When a Ga atom (bonded to 4 O; 3.58 Å from the defect) at an O vacancy holding two H (charge 0; as two H on metals; the missing O was bonded to 1 Ga and 3 Zn; nearest metals Zn at 1.9 Å, Zn at 2.0 Å, Zn at 2.5 Å, Ga at 3.2 Å and Zn at 3.3 Å) in amorphous InGaZnO_x (In/Ga/Zn molar ratio 2/1/3) is calculated with HSE06 on r2SCAN geometries (remark: such values missed their lab check; a learned potential made the glass), the quadrupole interaction constant C_Q of the ⁷¹Ga nucleus is 14.7 MHz.